DFT results

Formula	Symmetry	Functional	Enthalpy of mixing ΔH_mix from the Cmcm end members BaPdS2 and BaPdSe2 [meV atom⁻¹]
BaPdSSe	No. 11	WC	1.124